DFT results

crystal, case, functional, remark, initial-state F 1s binding-energy shift from the perfect crystal (one atom 1.5 Å from the defect's centre) [eV], initial-state F 1s binding-energy shift from the perfect crystal (one atom 1.6 Å from the defect's centre) [eV], initial-state F 1s binding-energy shift from the perfect crystal (mean over 4 atoms 2.7 Å from the defect's centre) [eV], initial-state Ca 2p binding-energy shift from the perfect crystal (one atom 3.2 Å from the defect's centre) [eV], initial-state F 1s binding-energy shift from the perfect crystal (mean over 2 atoms 3.2 Å from the defect's centre) [eV], initial-state Ca 2p binding-energy shift from the perfect crystal (mean over 2 atoms 3.5 Å from the defect's centre) [eV]
cubic CaF2, "calcium monovacancy next to hydrogen at an interstitial site, net charge -1 e", r²SCAN, "such values missed their lab check, which had only other elements", 0.88, 0.54, -1.15, -0.16, -1.29, -0.39